First-principles data

Task: estimate the DFT (PBE) result for HfZrO4 (Pc) (-1.6% biaxial strain in the (001) plane).
Answer: hole effective mass mh* harmonically averaged over directions 2.069 m0, strain energy 8.237 meV per atom and average in-plane stress (tensile positive) -6.806 GPa

Task: estimate the DFT (PBEsol) result for zinc blende copper(I) iodide (ε_biax = -1.5% in the (111) plane).
Answer: hole effective mass mh* harmonically averaged over directions 0.390 m0, strain energy 3.425 meV per atom and average in-plane stress (tensile positive) -1.335 GPa
In experiments on unstrained CuI (F-43m), the hole mass is 1.4 m_e (from emission band temperature shift, exciton-electron collision emission).